Simulation summary

PET-OMat-S (machine-learned potential) run on TiSi in Cmmm, neutral Si vacancy, 32-atom cell, Ti-rich finished: energy of formation = 0.77 eV
PBEsol run on 8H-zinc(II) sulfide in #186, neutral V_S defect (site 1 of 4), 48-atom cell, S-rich growth conditions finished: energy of formation = 3.63 eV
PBE run on TaC in P63mc, neutral C interstitial, 32-atom cell, Ta-rich (remark: doubtful: it includes the strain energy of another functional's geometry) finished: energy of formation = 2.30 eV
PBE run on ordered In0.8Al0.2P0.2As0.8 in #8, neutral Al_i defect, 30-atom cell, μi = μi(pure element) (remark: doubtful) finished: energy of formation = 2.44 eV
PET-OMAD-S (machine-learned potential) run on Mg2Zn2SiGeS8 in C2/m, neutral S vacancy (next to 1 Mg, 1 Si and 2 Zn), 28-atom cell, from the pure elements finished: energy of formation = 1.28 eV
r²SCAN run on ordered In0.5Ga0.5As in #160, neutral In_Ga defect (site 1 of 2), 32-atom cell, μi = μi(pure element) (remark: doubtful: it includes the strain energy of another functional's geometry) finished: energy of formation = -0.08 eV
r²SCAN run on ordered Ge1.5Si1.5N4 in #174, neutral Si_Ge defect, 28-atom cell, μi = μi(pure element) (remark: doubtful: it includes the strain energy of another functional's geometry) finished: energy of formation = -2.63 eV
MACE-MPA-0 (machine-learned potential) run on Bi4YLaLi6 in #10, neutral Li_i defect, 24-atom cell, μi = μi(pure element) finished: energy of formation = 0.47 eV
PBE run on calcium disilicide (CaSi2) in #212, neutral Ca_Si defect, 24-atom cell, Si-rich growth conditions (remark: doubtful) finished: energy of formation = 2.19 eV
rev-vdW-DF2 run on Hf2S2SeTe in Pm, neutral S vacancy (site 1 of 2), 24-atom cell, from the pure elements finished: energy of formation = 4.08 eV
r²SCAN run on InGaPAs in Pmm2, neutral As vacancy, 32-atom cell, from the pure elements finished: energy of formation = 2.89 eV
PBE run on ordered Ge0.5Si2.5N4 in #6, neutral N_i defect, 28-atom cell, μi = μi(pure element) (remark: doubtful) finished: energy of formation = 5.11 eV
PBEsol run on CuPt-ordered In0.5Ga0.5P, neutral Ga_In defect, 28-atom cell, μi = μi(pure element) finished: energy of formation = -0.51 eV
LDA run on wurtzite-derived magnesium germanium nitride, neutral V_N defect (site 1 of 2), 32-atom cell, μi = μi(pure element) finished: energy of formation = 3.77 eV
PBEsol run on MoTiC in #156, neutral Ti_i defect, 27-atom cell, μi = μi(pure element) finished: energy of formation = 5.12 eV
LDA run on ordered MgSn0.5Si0.5N2 in #82, neutral V_Mg defect (site 2 of 2), 32-atom cell, μi = μi(pure element) finished: energy of formation = 7.08 eV
PET-OMat-S+D3(BJ) (machine-learned potential) run on cubic zirconium oxide in #225, neutral V_Zr defect, 24-atom cell, Zr-rich growth conditions finished: energy of formation = 16.31 eV
PBE run on lithium selenogallate (LiGaSe2) in #160, neutral Se_i defect, 28-atom cell, μi = μi(pure element) finished: energy of formation = 1.12 eV
PBE run on half-Heusler PbAuY, neutral V_Au defect, 24-atom cell, μi = μi(pure element) finished: energy of formation = 1.51 eV
PET-OMAD-S (machine-learned potential) run on WReO6 in P4/mmm, neutral W-on-Re antisite, 32-atom cell, from the pure elements finished: energy of formation = -1.73 eV
MACE-MPA-0 (machine-learned potential) run on ordered In0.25Ga0.75N in #6, neutral V_Ga defect (site 3 of 3), 32-atom cell, μi = μi(pure element) finished: energy of formation = 5.96 eV
PBE+D3(BJ) run on ordered W0.5Mo0.5S1.75Se0.25 in #6, neutral W_Mo defect (next to 5 S and 1 Se), 24-atom cell, μi = μi(pure element) finished: energy of formation = 0.21 eV
PBE+D3(BJ) run on ordered Hf0.5Zr0.5SeTe in #156, neutral V_Zr defect, 24-atom cell, μi = μi(pure element) (remark: doubtful: the cell, or its vacuum, may be too small for this result) finished: energy of formation = 5.09 eV
PBE run on Ti2NbAl9 in P-1, neutral Al vacancy (site 2 of 4), 24-atom cell, from the pure elements (remark: doubtful: it relaxed to a cell whose proportions differ from the given one's by over 8%) finished: energy of formation = 2.71 eV
SevenNet-l3i5 (machine-learned potential) run on Zn5MgO6 in #146, neutral V_Zn defect (site 3 of 3), 24-atom cell, μi = μi(pure element) finished: energy of formation = 5.32 eV
PBE+D3(BJ) run on SnNbSe4 in #164, neutral V_Sn defect, 24-atom cell, μi = μi(pure element) finished: energy of formation = 3.60 eV
MACE-MPA-0 (machine-learned potential) run on rock-salt lead(II) telluride in #225, neutral Te_Pb defect, 32-atom cell, Te-rich growth conditions finished: energy of formation = 0.66 eV
PET-MAD-S 1.6+D3(BJ) (machine-learned potential) run on GeSi2N4 in #11, neutral Ge_Si defect (site 2 of 2), 28-atom cell, μi = μi(pure element) finished: energy of formation = 2.72 eV
PET-MAD-S 1.6 (machine-learned potential) run on ordered InP0.25As0.75 in #25, neutral In_i defect, 32-atom cell, μi = μi(pure element) finished: energy of formation = 2.24 eV
PW91 run on ordered Sn0.875Si0.125 in #156, neutral V_Si defect, 32-atom cell, Si-rich growth conditions (remark: doubtful) finished: energy of formation = 0.54 eV
PBE+D3(BJ) run on ordered In0.25Ga0.75Te0.5Se0.5 in #156, neutral In_i defect, 32-atom cell, μi = μi(pure element) (remark: doubtful) finished: energy of formation = 1.47 eV
SevenNet-l3i5 (machine-learned potential) run on zircon-type LuPO4 in I41/amd, neutral O vacancy, 36-atom cell, from the pure elements finished: energy of formation = 4.97 eV